Formula  Symmetry  Case  Functional  Remark  Result
Sc8Pd4AgHgIn2  P2/m  -  GGA-PBEsol  -  energy of formation -0.64 eV per atom
HfFeRhAl(110) surface  F-43m  6.5 Å thick  GGA-PBEsol  -  work function 4.52 eV
Ag3Te  Pm-3m  Au-on-Ag substitution, 1-in-24 replacement  GGA-PBEsol  -  density of states within about 0.4 eV of the Fermi level 0.221 states/eV per atom
RhAl3S6  R-3  -  HSE06 hybrid DFT  -  computed smallest direct gap 2.221 eV; hole mass (harmonic mean over directions) 0.639 m_e
In3Ga4Sb7  P1  neutral Sb self-interstitial, 28-atom cell, μi = μi(pure element)  GGA-PBEsol  doubtful  defect formation energy 2.50 eV
La2BiFeO6  R3  neutral Bi antisite on the La site (site 2 of 2), 30-atom cell, μi = μi(pure element)  r2SCAN meta-GGA  -  defect formation energy 5.95 eV
Ti4NbGa3(100) surface  I4/mmm  8.7 Å thick  r2SCAN meta-GGA  -  density of states within about 0.2 eV of the Fermi level 0.920 states/eV per atom
ThTl2Au2Te4  C2/m  Pb substituting for Tl, 1 in 8  HSE06 hybrid DFT  -  computed widest gap near the Fermi level 0.695 eV; computed gap between filled and empty levels 0.000 eV
Co3Ni2Si5  P4/mmm  (110) surface, 7.9 Å film  r2SCAN meta-GGA  -  work function 4.78 eV
BaRuPtO6  P312  neutral Cu interstitial, 27-atom simulation cell  HSE06 hybrid DFT  doubtful: the run may have ended in a false, metastable or unconverged electronic or spin state  density of states within about 0.4 eV of the Fermi level 0.090 states/eV per atom; spin polarisation near the Fermi level 90.22 %
Ag2CuSn  P4/mmm  -  HSE06 hybrid DFT  -  density of states within about 0.4 eV of the Fermi level 0.262 states/eV per atom
SnSe3  P21/m  -  GGA-PBEsol  -  shortest distance between two atoms 2.239 Å